Pd7Ge (Fm-3m), +2.4% biaxial strain in the (001) plane by GFN1-xTB (tight binding) => strain-induced change in total energy 1.008 meV/atom, mean in-plane stress (negative in compression) 0.938 GPa
ordered W0.75Mo0.25Si2 (Cmmm, no. 65), +1.2% biaxial strain in the (010) plane by PET-MAD-S 1.6 (machine-learned potential) => strain-induced change in total energy 5.468 meV/atom, mean in-plane stress (negative in compression) 5.249 GPa
NiAuSn8 (C222, no. 21), -2% biaxial strain in the (001) plane by r2SCAN (remark: doubtful) => strain-induced change in total energy 9.253 meV/atom
BaMgF4 (Cmcm, no. 63), +3% uniaxial strain along [010], other dimensions held by r2SCAN => strain-induced change in total energy 2.236 meV/atom, tension-positive uniaxial stress 2.307 GPa
TiAu4 (Pnma, no. 62), +1.5% biaxial strain in the (001) plane by MACE-MPA-0 (machine-learned potential) => strain-induced change in total energy 5.136 meV/atom, mean in-plane stress (negative in compression) 3.128 GPa
SnGe (C2/m), +1.6% biaxial strain in the (001) plane, other dimensions held by GFN1-xTB (tight binding) => strain-induced change in total energy 6.578 meV/atom, mean in-plane stress (negative in compression) 2.214 GPa
Sr2ZrPt3Sb4 (P-4m2, no. 115), -1.2% biaxial strain in the (001) plane by CHGNet 0.3.0 (machine-learned potential) (remark: doubtful: it relaxed to a cell whose proportions differ from the given one's by over 8%) => strain-induced change in total energy 1.741 meV/atom, mean in-plane stress (negative in compression) -1.113 GPa
Ac4SiGeI4 (P2/m, no. 10), +2.4% biaxial strain in the (001) plane by rev-vdW-DF2 => strain-induced change in total energy 8.247 meV/atom, mean in-plane stress (negative in compression) 1.334 GPa
BaSiP2O8 (C2/m, no. 12), -2.4% biaxial strain in the (001) plane by PBEsol (remark: doubtful: two programs disagree under PBEsol) => strain-induced change in total energy 12.88 meV/atom
Sr2SnO4 (P42/ncm), +1% uniaxial strain along [001] by PET-OMAD-S+D3(BJ) (machine-learned potential) => strain-induced change in total energy 0.680 meV/atom, tension-positive uniaxial stress 1.530 GPa
Pb5SnSe6 (P-3m1, no. 164), +3% uniaxial strain along [0001], other dimensions held by GFN1-xTB (tight binding) => strain-induced change in total energy 8.569 meV/atom, tension-positive uniaxial stress 3.584 GPa
CdClI (P2_1/m, no. 11), +3.6% uniaxial strain along [001], other dimensions held by rev-vdW-DF2 => strain-induced change in total energy 5.229 meV/atom, tension-positive uniaxial stress 1.442 GPa
Ag2GeS2Te (Imm2, no. 44), +1.5% shear strain between [001] and [100] by PBEsol => strain-induced change in total energy 0.325 meV/atom, shear stress σ_s 0.283 GPa
3R graphite (C), +2% uniaxial strain along [0001], other dimensions held by r2SCAN+rVV10 => strain-induced change in total energy 0.309 meV/atom, tension-positive uniaxial stress 0.755 GPa
beta-Nb2C (P-31m), +3.38% shear strain between [11-20] and [1-100] by PET-OMat-S (machine-learned potential) => strain-induced change in total energy 4.321 meV/atom, shear stress σ_s 3.038 GPa
MgHgZnTe3 (Imm2, no. 44), +3.6% shear strain between [010] and [001] by MACE-MPA-0+D3(BJ) (machine-learned potential) => strain-induced change in total energy 2.753 meV/atom, shear stress σ_s 0.756 GPa
V2CoNiSi2 (P-4m2, no. 115), -0.5% biaxial strain in the (001) plane by MACE-MPA-0 (machine-learned potential) => strain-induced change in total energy 0.542 meV/atom, mean in-plane stress (negative in compression) -1.263 GPa
hexagonal-diamond Ge, +4.5% shear strain between [0001] and [1-100] by GFN1-xTB (tight binding) => strain-induced change in total energy 4.149 meV/atom, shear stress σ_s 1.219 GPa
Sr2Ca2SiGe (Imma, no. 74), +3% biaxial strain in the (001) plane, other dimensions held by CHGNet 0.3.0+D3(BJ) (machine-learned potential) (remark: doubtful: it relaxed to a cell whose proportions differ from the given one's by over 8%) => strain-induced change in total energy 11.67 meV/atom, mean in-plane stress (negative in compression) 1.885 GPa
C6H11NO5 (P1, no. 1), +1% uniaxial strain along [010] by r2SCAN+D3(BJ) => strain-induced change in total energy 0.124 meV/atom, tension-positive uniaxial stress 0.397 GPa
Mg4IrPtAl2 (P-6m2), +1% biaxial strain in the (0001) plane by PBEsol (remark: doubtful) => strain-induced change in total energy 2.681 meV/atom
MAX-phase Zr2InN, +1.6% biaxial strain in the (0001) plane by PBEsol (remark: doubtful) => strain-induced change in total energy 6.178 meV/atom
Heusler MnCo2Si (Fm-3m), +1.2% biaxial strain in the (001) plane by PET-OMat-S (machine-learned potential) => strain-induced change in total energy 2.377 meV/atom, mean in-plane stress (negative in compression) 2.944 GPa
V2Sn (I4/mmm), +4.5% biaxial strain in the (001) plane by PET-MAD-S 1.6 (machine-learned potential) => strain-induced change in total energy 41.65 meV/atom, mean in-plane stress (negative in compression) 8.585 GPa
Mo2WPt6Cu3 (Cmmm, no. 65), +2% biaxial strain in the (001) plane by EAM (force field) => strain-induced change in total energy 3.225 meV/atom, mean in-plane stress (negative in compression) 1.519 GPa
CdAl4As2P2S (Pm, no. 6), -1.5% biaxial strain in the (001) plane by MACE-MPA-0 (machine-learned potential) => strain-induced change in total energy 5.044 meV/atom, mean in-plane stress (negative in compression) -2.412 GPa
ZrCu2Sn (P6_3/mmc, no. 194), -3.6% biaxial strain in the (0001) plane by PET-OMat-S (machine-learned potential) => strain-induced change in total energy 33.41 meV/atom, mean in-plane stress (negative in compression) -8.694 GPa
CoPt3Al12 (P4/mmm, no. 123), -2.25% biaxial strain in the (001) plane by EAM (force field) => strain-induced change in total energy 8.307 meV/atom, mean in-plane stress (negative in compression) -3.904 GPa
InGa4Al2Sb7 (R3m, no. 160), -1.5% biaxial strain in the (0001) plane by r2SCAN => strain-induced change in total energy 5.185 meV/atom, mean in-plane stress (negative in compression) -1.851 GPa
Nb3Au2 (I4/mmm, no. 139), +1% biaxial strain in the (001) plane, other dimensions held by PET-OMAD-S (machine-learned potential) => strain-induced change in total energy 4.060 meV/atom, mean in-plane stress (negative in compression) 3.679 GPa
FeNi2Au (R-3m), -1.5% biaxial strain in the (0001) plane by EAM (force field) => strain-induced change in total energy 4.214 meV/atom, mean in-plane stress (negative in compression) -3.643 GPa
Pt2Mo-type VNi2 (Immm, no. 71), +2.4% biaxial strain in the (001) plane by r2SCAN (remark: doubtful) => strain-induced change in total energy 17.08 meV/atom